First-principles data

formula; space group; method; shear modulus of elasticity [GPa]; Young's modulus E [GPa]
orthorhombic manganese(II) selenite (MnSeO₃); No. 62; r2SCAN+U; 43; 111